Simulation summary

Calculations on HgLiRbF6 [P312] with GGA-PBEsol yield a mean atomic volume of 17.3 Å³ per atom.
With MACE-MPA-0 (machine-learned potential), we obtain for Al2B3P4As [R3m] (remark: without LO-TO splitting) a highest-frequency Γ mode without LO–TO splitting of 608 1/cm.
Calculations on Rh10Ag2Ir3Fe [P4mm] (middle one of the dopant pairs) with r²SCAN yield a density of states N(E) averaged over approximately E_F ± 0.4 eV of 1.176 states/eV per atom, a spin polarization around the Fermi energy of -5.98 %, a highest spin magnetic moment among all atomic sites of 3.432 Bohr magnetons and a pair interaction energy (negative = attractive) of 0.399 eV.
Calculations on the (100) surface of YIr2P2 [P4/nmm] (8.2 Å film) with r²SCAN yield a surface formation energy of 1.29 J/m2.
Calculations on In8N4P2SbAs [P1] with GGA-PBEsol yield a calculated VBM–CBM gap of 0.00 eV.
Calculations on YSr2S3 [P-3m1] with HSE06 yield a density of states N(E) averaged over approximately E_F ± 0.2 eV of 0.221 states/eV per atom.
With HISS+SOC, we obtain for a (100) slab of MgK2GeS4 [C2] (3.5 Å thin film) a calculated VBM–CBM gap of 3.67 eV.
With HSE06, we obtain for P substituting for N in CuNO3 [R-3c] (1 in 8) (remark: doubtful: it includes the strain energy of another functional's geometry) a ΔE_sub of -5.64 eV.